DFT results

amorphous Ga-Zn-O with Ga:Zn = 5:1, O atom (bonded to 2 Ga and 1 Zn at 1.86 to 2.09 Å), defect-free, melt-quenched sample 6; r²SCAN (remark: such values missed their lab check; a learned potential made the glass); ¹⁷O quadrupolar coupling constant C_Q 5.55 MHz; asymmetry parameter η of the electric field gradient tensor 0.44
amorphous Ga-Zn-O with Ga:Zn = 1:1, O atom (bonded to 1 Ga and 3 Zn; 3.46 Å from the defect) at an O vacancy with one H 2.2 Å away (charge -1; as H on metal; the missing O was bonded to 1 Ga and 3 Zn; the metals nearest to the vacant site are Zn at 1.5 Å, Zn at 1.9 Å, Zn at 2.1 Å, Ga at 2.3 Å and Ga at 3.4 Å); r²SCAN (remark: such values missed their lab check; a learned potential made the glass; the structure isn't a minimum in HSE06; metals trap two of the electrons; the sign means little, as η is near 1); ¹⁷O quadrupolar coupling constant C_Q -3.69 MHz; asymmetry parameter η of the electric field gradient tensor 0.93
amorphous In-Zn oxide (In:Zn = 5:1), O atom (bonded to 3 In and 1 Zn; 3.93 Å from the defect) at interstitial H (charge -1; as H on metal; nearest metals In at 1.9 Å, In at 2.0 Å, In at 2.9 Å, Zn at 3.1 Å and Zn at 3.4 Å); r²SCAN (remark: such values missed their lab check; a learned potential made the glass; usually not the lowest form at this charge); ¹⁷O quadrupolar coupling constant C_Q -2.46 MHz; asymmetry parameter η of the electric field gradient tensor 0.64
In-Ga-Zn oxide (amorphous, 2:1:3 metal atomic ratio), O atom (bonded to 1 In, 1 Ga and 1 Zn; 3.30 Å from the defect) at an O vacancy holding one H (charge -1; as H on metal; the missing O was bonded to 2 In and 2 Zn; nearest metals Zn at 1.8 Å, Zn at 1.9 Å, In at 2.4 Å, In at 3.1 Å and Zn at 3.5 Å); HSE06 on r2SCAN geometries (remark: such values missed their lab check; a learned potential made the glass; the structure isn't a minimum in HSE06; it may ionize in a larger cell; metals trap two of the electrons, and in HSE06 such forms are almost never as stable as charge +1); ¹⁷O quadrupolar coupling constant C_Q 3.17 MHz
In-Ga-Zn oxide (amorphous, 1:1:4 metal atomic ratio), O atom (bonded to 1 In, 1 Ga and 2 Zn; 3.26 Å from the defect) at an O vacancy (charge 0; the missing O was bonded to 4 Zn; nearest metals Zn at 1.6 Å, Zn at 1.7 Å, Zn at 1.8 Å, Zn at 1.8 Å and Ga at 3.5 Å); r²SCAN (remark: such values missed their lab check; a learned potential made the glass; the sign means little, as η is near 1); ¹⁷O quadrupolar coupling constant C_Q -1.55 MHz; asymmetry parameter η of the electric field gradient tensor 0.94
a-InGaZnO4 model prepared by cooling at 3 K/ps, O atom (bonded to 1 In, 1 Ga and 2 Zn; 3.15 Å from the defect) at an O vacancy holding one H (charge -1; as H on metal; the missing O was bonded to 2 Ga and 2 Zn; nearest metals Ga at 1.6 Å, Zn at 1.7 Å, Zn at 2.0 Å, Ga at 2.5 Å and Zn at 3.4 Å); LAK on r2SCAN geometries (remark: such values missed their lab check; a learned potential made the glass; it may ionize in a larger cell; metals trap two of the electrons, and in HSE06 such forms are almost never as stable as charge +1); ¹⁷O quadrupolar coupling constant C_Q -2.67 MHz
amorphous In-Zn oxide (In:Zn = 1:1), O atom (bonded to 2 In and 2 Zn; 2.41 Å from the defect) at an O vacancy (charge +2; the missing O was bonded to 2 In and 2 Zn; nearest metals Zn at 2.4 Å, In at 2.5 Å, Zn at 2.7 Å, In at 2.8 Å and Zn at 2.9 Å); r²SCAN (remark: such values missed their lab check; a learned potential made the glass); ¹⁷O quadrupolar coupling constant C_Q 2.94 MHz; asymmetry parameter η of the electric field gradient tensor 0.65
In-Ga-Zn oxide (amorphous, 10:1:1 metal atomic ratio), O atom (bonded to 3 In; 3.38 Å from the defect) at an O vacancy (charge +2; the missing O was bonded to 4 In; nearest metals In at 2.1 Å, In at 2.4 Å, In at 2.4 Å, In at 2.7 Å and In at 3.6 Å); HSE06 on r2SCAN geometries (remark: such values missed their lab check; a learned potential made the glass); ¹⁷O quadrupolar coupling constant C_Q 6.03 MHz
amorphous In-Ga-Zn oxide (In:Ga:Zn = 2:3:1), O atom (bonded to 3 Ga; 2.57 Å from the defect) at an O vacancy holding one H (charge +1; as H on metal; the missing O was bonded to 1 In, 2 Ga and 1 Zn; nearest metals Ga at 2.0 Å, Zn at 2.1 Å, In at 2.3 Å, Ga at 2.4 Å and Ga at 3.4 Å); LAK on r2SCAN geometries (remark: such values missed their lab check; a learned potential made the glass; includes a lasting rearrangement of the glass); ¹⁷O quadrupolar coupling constant C_Q 5.49 MHz
In-Ga-Zn oxide (amorphous, 1:1:2 metal atomic ratio), O atom (bonded to 1 In, 1 Ga and 1 Zn; 2.82 Å from the defect) at an O vacancy with one H 4.8 Å away (charge -1; as H on metal; the missing O was bonded to 1 In and 2 Zn; the metals nearest to the vacant site are In at 1.4 Å, Zn at 2.0 Å, Zn at 2.5 Å, Zn at 3.1 Å and Zn at 3.3 Å); LAK on r2SCAN geometries (remark: such values missed their lab check; a learned potential made the glass; metals trap two of the electrons, and in HSE06 such forms are almost never as stable as charge +1); ¹⁷O quadrupolar coupling constant C_Q -4.38 MHz
amorphous Ga2O3, O atom (bonded to 3 Ga; 3.77 Å from the defect) at an O vacancy holding one H (charge -1; as H on metal; the missing O was bonded to 3 Ga; nearest metals Ga at 1.9 Å, Ga at 1.9 Å, Ga at 2.0 Å, Ga at 2.6 Å and Ga at 3.2 Å); LAK on r2SCAN geometries (remark: such values missed their lab check; a learned potential made the glass; metals trap two of the electrons); ¹⁷O quadrupolar coupling constant C_Q 4.67 MHz
In-Ga-Zn oxide (amorphous, 1:3:2 metal atomic ratio), O atom (bonded to 1 In, 2 Ga and 1 Zn; to 1 In, 1 Ga and 1 Zn without the defect; 3.60 Å from the defect) at an O vacancy holding two H (charge +2; as one H on metal and a hydroxyl; the missing O was bonded to 2 Ga and 2 Zn; nearest metals Zn at 1.5 Å, Ga at 1.9 Å, Zn at 2.2 Å, Ga at 2.3 Å and Ga at 3.3 Å); LAK on r2SCAN geometries (remark: such values missed their lab check; a learned potential made the glass); ¹⁷O quadrupolar coupling constant C_Q -2.19 MHz